Computed values

SrCaYAgSe4 (P2/m) by DD-r2SCANH -> calculated band-gap energy 2.28 eV
orthorhombic HfPd (Cmcm, no. 63) by GGA-PBEsol -> lowest Γ-point phonon frequency excluding acoustic modes (imaginary reported as negative) 90.74 cm⁻¹